First-principles data

Task: estimate the HSE06+SOC result for holes in Cs2H6TeO6Cl2 in P21/c (remark: The holes are so heavy that they may hop rather than move in bands, which the calculation assumes).
Answer: thermopower at 300 K for a doping level of 1e+18 cm⁻³ 766 μV/K, thermopower at 300 K for a doping level of 1e+19 cm⁻³ 568 μV/K, thermopower at 300 K for a doping level of 1e+20 cm⁻³ 369 μV/K and thermopower at 300 K for a doping level of 1e+21 cm⁻³ 168 μV/K

Q: What does r2SCAN+SOC give for n-type carriers in NaNbO6Sr3 in R-3c?
A: The thermopower at 300 K for a doping level of 1e+18 cm⁻³ is -667 μV/K, the thermopower at 300 K for a doping level of 1e+19 cm⁻³ is -469 μV/K, the thermopower at 300 K for a doping level of 1e+20 cm⁻³ is -277 μV/K and the thermopower at 300 K for a doping level of 1e+21 cm⁻³ is -111 μV/K.

Q: What does r2SCAN+SOC give for positive charge carriers (holes) in BeSb2Sn in I-42d (remark: The undoped crystal's own electrons and holes change the coefficient by 10 μV/K or more up to 10¹⁹ per cm³ at 300 K, up to 10¹⁹ at 600 K and up to 10²⁰ at 900 K, and the second set's often at heavier doping and lower temperature too. Those values hang on the gap, and on giving electrons and holes the same relaxation time. r2SCAN usually makes a gap too narrow. HSE06 gives these bands a gap of 0.37 eV)?
A: The thermopower at 300 K for a doping level of 1e+18 cm⁻³ is 70 μV/K, the thermopower at 300 K for a doping level of 1e+19 cm⁻³ is 174 μV/K and the thermopower at 300 K for a doping level of 1e+20 cm⁻³ is 67 μV/K.

Q: What does r2SCAN+SOC give for electrons in rock-salt YAs in Fm-3m (remark: The undoped crystal's own electrons and holes change the coefficient by 10 μV/K or more up to 10²⁰ per cm³ at 300 K, up to 10²⁰ at 600 K and up to 10²¹ at 900 K, and the second set's often at heavier doping and lower temperature too. Those values hang on the overlap, and on giving electrons and holes the same relaxation time. r2SCAN can close a real gap. HSE06 gives these bands no gap)?
A: The thermopower at 300 K for a doping level of 1e+18 cm⁻³ is -10 μV/K, the thermopower at 300 K for a doping level of 1e+19 cm⁻³ is -10 μV/K, the thermopower at 300 K for a doping level of 1e+20 cm⁻³ is -12 μV/K and the thermopower at 300 K for a doping level of 1e+21 cm⁻³ is -15 μV/K.

Task: estimate the r2SCAN+SOC result for n-type carriers in half-Heusler RhSbTi in F-43m (remark: The undoped crystal's own electrons and holes change the coefficient by 10 μV/K or more up to 10¹⁹ per cm³ at 900 K, and the second set's often at heavier doping and lower temperature too. Those values hang on the gap, and on giving electrons and holes the same relaxation time).
Answer: thermopower at 300 K for a doping level of 1e+18 cm⁻³ -548 μV/K, thermopower at 300 K for a doping level of 1e+19 cm⁻³ -351 μV/K, thermopower at 300 K for a doping level of 1e+20 cm⁻³ -168 μV/K and thermopower at 300 K for a doping level of 1e+21 cm⁻³ -56 μV/K

Task: estimate the r2SCAN+SOC result for n-type carriers in alpha-uranyl dihydroxide (remark: The electrons are so heavy that they may hop rather than move in bands, which the calculation assumes).
Answer: thermopower at 300 K for a doping level of 1e+18 cm⁻³ -736 μV/K, thermopower at 300 K for a doping level of 1e+19 cm⁻³ -538 μV/K, thermopower at 300 K for a doping level of 1e+20 cm⁻³ -340 μV/K and thermopower at 300 K for a doping level of 1e+21 cm⁻³ -144 μV/K

Task: estimate the HSE06+SOC result for n-type carriers in stannic oxide in Pbcn.
Answer: thermopower at 300 K for a doping level of 1e+18 cm⁻³ -304 μV/K, thermopower at 300 K for a doping level of 1e+19 cm⁻³ -128 μV/K and thermopower at 300 K for a doping level of 1e+20 cm⁻³ -35 μV/K

Q: What does HSE06+SOC give for n-type carriers in O20SnTi9 in C2/m?
A: The thermopower at 300 K for a doping level of 1e+18 cm⁻³ is -718 μV/K, the thermopower at 300 K for a doping level of 1e+19 cm⁻³ is -520 μV/K, the thermopower at 300 K for a doping level of 1e+20 cm⁻³ is -325 μV/K and the thermopower at 300 K for a doping level of 1e+21 cm⁻³ is -143 μV/K.

Task: estimate the r2SCAN+SOC result for n-type carriers in CuPtRhS4 in Imma (remark: The undoped crystal's own electrons and holes change the coefficient by 10 μV/K or more up to 10¹⁸ per cm³ at 600 K and up to 10¹⁹ at 900 K, and the second set's often at heavier doping and lower temperature too. Those values hang on the gap, and on giving electrons and holes the same relaxation time. r2SCAN usually makes a gap too narrow. HSE06 gives these bands a gap of 1.32 eV).
Answer: thermopower at 300 K for a doping level of 1e+18 cm⁻³ -535 μV/K, thermopower at 300 K for a doping level of 1e+19 cm⁻³ -338 μV/K, thermopower at 300 K for a doping level of 1e+20 cm⁻³ -159 μV/K and thermopower at 300 K for a doping level of 1e+21 cm⁻³ -56 μV/K

Q: What does r2SCAN+SOC give for positive charge carriers (holes) in Ba2O6TeZn in Fm-3m?
A: The thermopower at 300 K for a doping level of 1e+18 cm⁻³ is 745 μV/K, the thermopower at 300 K for a doping level of 1e+19 cm⁻³ is 546 μV/K, the thermopower at 300 K for a doping level of 1e+20 cm⁻³ is 350 μV/K and the thermopower at 300 K for a doping level of 1e+21 cm⁻³ is 162 μV/K.

Q: What does r2SCAN+SOC give for positive charge carriers (holes) in GaO5SbSr in C2/c?
A: The thermopower at 300 K for a doping level of 1e+18 cm⁻³ is 713 μV/K, the thermopower at 300 K for a doping level of 1e+19 cm⁻³ is 515 μV/K, the thermopower at 300 K for a doping level of 1e+20 cm⁻³ is 318 μV/K and the thermopower at 300 K for a doping level of 1e+21 cm⁻³ is 131 μV/K.

Q: What does r2SCAN+SOC give for electrons in Ca2Al2O5 in Fmmm?
A: The thermopower at 300 K for a doping level of 1e+18 cm⁻³ is -399 μV/K, the thermopower at 300 K for a doping level of 1e+19 cm⁻³ is -209 μV/K and the thermopower at 300 K for a doping level of 1e+20 cm⁻³ is -67 μV/K.

Task: estimate the r2SCAN+SOC result for positive charge carriers (holes) in half-Heusler AlGeLi (remark: The undoped crystal's own electrons and holes change the coefficient by 10 μV/K or more up to 10¹⁸ per cm³ at 300 K, up to 10¹⁹ at 600 K and up to 10²⁰ at 900 K, and the second set's often at heavier doping and lower temperature too. Those values hang on the gap, and on giving electrons and holes the same relaxation time. r2SCAN usually makes a gap too narrow. HSE06 gives these bands a gap of 0.35 eV).
Answer: thermopower at 300 K for a doping level of 1e+18 cm⁻³ 408 μV/K, thermopower at 300 K for a doping level of 1e+19 cm⁻³ 242 μV/K, thermopower at 300 K for a doping level of 1e+20 cm⁻³ 105 μV/K and thermopower at 300 K for a doping level of 1e+21 cm⁻³ 30 μV/K

Task: estimate the r2SCAN+SOC result for positive charge carriers (holes) in La2S5Sn in Pbam (remark: The undoped crystal's own electrons and holes change the coefficient by 10 μV/K or more up to 10¹⁸ per cm³ at 300 K, up to 10¹⁹ at 600 K and up to 10²⁰ at 900 K, and the second set's often at heavier doping and lower temperature too. Those values, of which some even have their sign reversed, hang on the gap, and on giving electrons and holes the same relaxation time. r2SCAN usually makes a gap too narrow. HSE06 gives these bands a gap of 0.60 eV).
Answer: thermopower at 300 K for a doping level of 1e+18 cm⁻³ 438 μV/K, thermopower at 300 K for a doping level of 1e+19 cm⁻³ 324 μV/K, thermopower at 300 K for a doping level of 1e+20 cm⁻³ 146 μV/K and thermopower at 300 K for a doping level of 1e+21 cm⁻³ 44 μV/K

Q: What does HSE06+SOC give for positive charge carriers (holes) in AlBiS5Sr2 in Cmc21?
A: The thermopower at 300 K for a doping level of 1e+18 cm⁻³ is 582 μV/K, the thermopower at 300 K for a doping level of 1e+19 cm⁻³ is 386 μV/K, the thermopower at 300 K for a doping level of 1e+20 cm⁻³ is 203 μV/K and the thermopower at 300 K for a doping level of 1e+21 cm⁻³ is 66 μV/K.

Q: What does HSE06+SOC give for holes in Ag2GeP2 in I-42d?
A: The thermopower at 300 K for a doping level of 1e+18 cm⁻³ is 279 μV/K, the thermopower at 300 K for a doping level of 1e+19 cm⁻³ is 117 μV/K and the thermopower at 300 K for a doping level of 1e+20 cm⁻³ is 35 μV/K.